Computed values

When the band of the torsion of OH bonded to Si (one mode per cell) at the reacting site after the step O-H* + O-Hf(C5H5)(NMe2)2* → (O)2Hf(C5H5)(NMe2)* + HNMe2 (earlier: HfCp(NMe2)3 binds at O-H and loses NMe2 as HNMe2) on amorphous SiO2 with 4.1 OH per nm² (1.5 nm² cell) is calculated with rev-vdW-DF2 (remark: not checked against measurements; one small patch, and a learned potential made the glass; the product may have lower forms), the IR intensity per cell from the dynamic dipole normal to the surface is 1.1 km/mol.

When the band of the antisymmetric deformation of SiH3 bonded to Ge (4 modes per cell) at the reacting site after the step Si2H6(g) → SiH3* + SiH3* (at the two atoms of one dimer (bare Ge and bare Ge)) on otherwise H-covered Si(001)-2×1 (2.4 nm² cell) is calculated with rev-vdW-DF2 (remark: not checked against measurements; the product may have lower forms), the IR intensity per cell from the dynamic dipole normal to the surface is 4.9 km/mol.